Within DFT-PBEsol, rutile TiO2 with 2 Al for Ti and 1 O vacancy in 8 formula units (lowest arrangement found, (110) film clamped to the lattice of RuO2, space group Cm, the ideal rutile cell's axes a ≤ b, single domain at 0 K and fixed strain) (remark: the same calculation in r2SCAN+rVV10 missed its lab check; the cell is polar, so this may be a frozen ferroelectric's response; undoped rutile TiO2 comes out much too soft) is found to have a relative permittivity normal to the film between −1 and +1 MV/cm of 30.4, an induced out-of-plane polarisation at a field of 1 MV/cm, in the stiffer sense of 2.51 μC/cm² and a capacitive energy density at 1 MV/cm (E ⊥ film plane, stiffer bias direction) of 1.23 J/cm³.

Within r2SCAN ΔSCF on r2SCAN+rVV10 geometries, a C atom (bonded to 3 H and Si; C-Si 1.88 Å; one of 2 alike) of intact adsorbed trimethyl(pyrrolidino)silane on non-crystalline Al2O3 carrying 7.2 OH per nm² of surface (surface concentration Γ = 0.90 nm⁻²) (remark: its lab check passed, but had no case like this; one small patch, and a learned potential made the glass; the surface is metastable, as it has a lower form; a bond of the surface opens) is found to have a C 1s BE (vs. E_vac of the adsorbate-free surface, one-point calibration to experiment) of 290.10 eV.

Si-O scission by HF with H3PO4 (aqueous, SiO2 modeled as the cluster Si(OSiH3)F2-OSiH3) (microsolvated by 3 additional H2O, c(preassociated etchant) = 1 mol/L, associative path) was studied in ωB97M-V/SMD//B3LYP-D4 (remark: this method missed its lab check), where its Gibbs energy of activation at 25 °C taken as the largest increase from the reactants or any preceding minimum equals 53.3 kJ mol⁻¹ and its base-10 logarithm of the per-bond Eyring rate in s⁻¹ at 25 °C and a pre-associated etchant concentration of 1 mol L⁻¹ equals 3.5.

Within DFT-r2SCAN, an O atom (bonded to 2 In and 2 Ga; to 1 In and 2 Ga without the defect; 2.83 Å from the defect) at interstitial H (charge -1; as a hydroxyl; nearest metals Ga at 2.4 Å, Ga at 2.5 Å, Zn at 2.5 Å, Zn at 2.7 Å and In at 2.9 Å) in low-density amorphous InGaZnO4 (5.53 g/cm³) (remark: not checked against measurements; a learned potential made the glass; metals trap two of the electrons, and in HSE06 such forms are almost never as stable as charge +1; includes a lasting rearrangement of the glass; without the cell's charged background, about 0.2 eV higher per unit of positive charge; with the core hole its sign may differ) is found to have an initial-state O 1s core-level binding energy shift relative to the O average in the defect-free film of 0.37 eV and an O 1s BE shift (initial state only, same atom, defective minus pristine) of -0.19 eV.

wurtzite GaN with Zn on 16.7% of the cation sites and Si on 16.7% of the cation sites (stress-free, one quasi-random Ga32Zn8Si8N48 cell, uniform polarization reversal through the layered hexagonal structure) was studied in DFT-r2SCAN (remark: the same calculation in r2SCAN+rVV10 missed its lab check; real films switch at far lower fields), where its ideal coercive field from the steepest point of the switching energy profile, forward equals 42.8 MV/cm and its E_c,int from the path's maximum slope, backward direction equals 43.6 MV/cm.

Ru(10-11) with adsorbed cyclo-C(CHCH3)CHCH(O)CHCH was studied in RPBE//rev-vdW-DF2 (remark: the same calculation in rev-vdW-DF2 missed its lab check), where its formation energy referenced to gas-phase CH4, H2O and H2 equals 8.08 eV.

a substrate-free Hf0.5Zr0.5O2 film 10 cation layers thick, cut parallel to the (112) plane of the tetragonal P42/nmc crystal (hkl relative to a 3.6 Å × 3.6 Å × 5.2 Å cell, alternating Hf and Zr cation planes, unpassivated) was studied in one-shot HSE06 on r2SCAN+rVV10 orbitals and geometries (remark: not checked against measurements), where its E(parent bulk) − E(monoclinic P21/c bulk) equals 125.9 meV per cation.

Within LAK on r2SCAN geometries, an O atom (bonded to 2 In and 2 Ga; 3.09 Å from the defect) at an O vacancy (charge 0; the missing O was bonded to 1 In and 2 Ga; nearest metals Ga at 1.6 Å, In at 2.2 Å, Ga at 3.1 Å, Ga at 3.7 Å and In at 3.8 Å) in a-InGaO (In:Ga = 1:1) (remark: such values missed their lab check; a learned potential made the glass) is found to have a ¹⁷O quadrupole coupling constant (C_Q) of 2.52 MHz.

Within LDA + Kubo-Greenwood on PBEsol geometries, randomly located silicon vacancy defects (V_Si) in orthorhombic yttrium monosilicide (space group Cmcm) (Si-site fraction 12%, overall site fraction 6.2/100, no phonons, direction-averaged) (remark: not checked against measurements; run without spin, though such a defect may be magnetic) is found to have a residual (zero-temperature) resistivity of 137 micro-ohm cm and a residual resistivity per unit defect concentration of 22 μΩ cm per % of sites.

Within rev-vdW-DF2, Co(CO)3(NO)/Co(0001) (remark: a ligand is bound by another atom than usual; some starts fell apart, so it may be short-lived) is found to have a shortest Co(adsorbate)–Co(surface) bond length of 2.43 Å, a shortest C–Co bond length between adsorbate and surface of 1.95 Å, a shortest O–Co bond length between adsorbate and surface of 2.08 Å, a shortest N–Co bond length between adsorbate and surface of 1.83 Å, a largest Co-C bond length inside the adsorbate of 1.89 Å and a largest C-O bond length inside the adsorbate of 1.24 Å.

Within PBEsol + Boltzmann transport, P-3m1 Pt2Al3(01-12) under a thin melt-quenched TiN layer (layer of 44 atoms per nm², mean of 2 samples, 151 Å² surface cell) (remark: the same calculation in r2SCAN missed its lab check on pure metals; a learned potential made the layer; so thin a layer can crystallize, which makes the result depend on the cell) is found to have a degree of diffuse electron scattering, 1 - p (0 when purely specular) of 0.854, a direction-averaged (ρ − ρ_bulk)·d per surface of a thick film of 24.42 μΩ cm nm, a (ρ − ρ_bulk)·d per surface of a thick film, current parallel to [2-1-10] of 18.86 μΩ cm nm and a (ρ − ρ_bulk)·d per surface of a thick film, current parallel to [01-1-1] of 30.00 μΩ cm nm.

Within B2GP-PLYP-D3(BJ)//ωB97X-D3(BJ), the gas-phase dissociation AuCl(CNMe) → AuCl + CNMe (CNMe: methyl isocyanide) (remark: not checked against measurements) is found to have a bond dissociation energy (BDE) at 0 K of 2.97 eV.

the gas-phase reaction PtCl2 → PtCl + Cl was studied in PBE0-D3(BJ) (remark: not checked against measurements; spin-orbit coupling is treated only roughly), where its ΔH_r(T = 298 K) equals 350.8 kJ mol⁻¹ and its entropy change on reaction at a temperature of 298 K and a pressure of 1 bar equals 136 J/(mol K).

the reaction Hf(N(CH3)2)N* → HfN* + N(CH3)2* on Hf/N-terminated HfN(100) was studied in RPBE//rev-vdW-DF2 (remark: the program warned about an electronic state), where its E_TS − E_IS, with the adsorbed reactant as initial state equals 0.86 eV.

Within DFT-r2SCAN, fcc Cu Σ9 (114)[1-10] symmetrical tilt grain boundary with N impurity (most stable interstitial segregation site, A = 1.08 nm² per solute atom) (remark: this method missed its lab check) is found to have a solute trapping energy relative to an interstitial site in bulk Cu, negative if trapped of -0.54 eV.

Within ωB97X-D3(BJ), gaseous CF3Cl (name: chlorotrifluoromethane) is found to have a central atom–ligand distance d(C–F) of 1.329 Å, an interatomic distance d(C-Cl) of 1.753 Å, a ∠Cl–C–F of 110 degrees and a F-C-F bond angle of 109 degrees.